DFT results

At the r2SCAN level, interstitial Fe (Fe_i) in Cd4ZnO5 (R3m) shows a volume that one added Fe atom takes up of 18.2 Å³ and a change of the cell's net moment with one Fe atom added of 4 μB.
At the r2SCAN level, interstitial Fe in ZnZr6N4 (Cmcm) shows a volume that one added Fe atom takes up of 14.8 Å³ and a change of the cell's net moment with one Fe atom added of 0.00 μB.
At the r2SCAN level, interstitial Fe (Fe_i) in delafossite YCuO2 (R-3m) (remark: with one Cu atom pushed out of its site) shows a volume that one added Fe atom takes up of 2.3 Å³.
At the r2SCAN level, interstitial Fe (Fe_i) in lutetium pyrogermanate (C2/m) shows a volume that one added Fe atom takes up of 9.1 Å³ and a change of the cell's net moment with one Fe atom added of 4 μB.
According to r2SCAN, interstitial Fe (Fe_i) in Nb4O5 (P4_2/nmc) has a volume that one added Fe atom takes up of 10.9 Å³ and a change of the cell's net moment with one Fe atom added of 2.05 μB.
According to r2SCAN, interstitial Fe (Fe_i) in perovskite SrBiO3 has a volume that one added Fe atom takes up of 36.4 Å³ and a change of the cell's net moment with one Fe atom added of 4 μB.
At the r2SCAN level, interstitial Fe (Fe_i) in TaW3 (Immm) shows a volume that one added Fe atom takes up of 19.1 Å³ and a change of the cell's net moment with one Fe atom added of 0.00 μB.
According to r2SCAN+rVV10, interstitial Fe (Fe_i) in Cd4SeS3 (Pmn2_1) has a volume that one added Fe atom takes up of 16.0 Å³ and a change of the cell's net moment with one Fe atom added of 3.24 μB.
According to r2SCAN+rVV10, interstitial Fe (Fe_i) in In4As3P (Pmm2) has a volume that one added Fe atom takes up of 19.7 Å³ and a change of the cell's net moment with one Fe atom added of 2.97 μB.
According to r2SCAN, interstitial Fe (Fe_i) in Ni2GeSi (P2_1/m) (remark: with one Ni atom pushed out of its site) has a volume that one added Fe atom takes up of 12.5 Å³.
At the r2SCAN level, interstitial Fe in Sc5TaN6 (C2/m) shows a volume that one added Fe atom takes up of 19.2 Å³ and a change of the cell's net moment with one Fe atom added of 0.80 μB.
According to r2SCAN, interstitial Fe (Fe_i) in Hf4SiN3 (P6_3/mmc) has a volume that one added Fe atom takes up of 8.7 Å³ and a change of the cell's net moment with one Fe atom added of 1.16 μB.
At the r2SCAN level, interstitial Fe (Fe_i) in V12Al3C8 (P6_3/mcm) shows a volume that one added Fe atom takes up of 11.9 Å³ and a change of the cell's net moment with one Fe atom added of 2.83 μB.
At the r2SCAN level, interstitial Fe in Ba2Y2O5 (C2/m) shows a volume that one added Fe atom takes up of 58.4 Å³ and a change of the cell's net moment with one Fe atom added of 2 μB.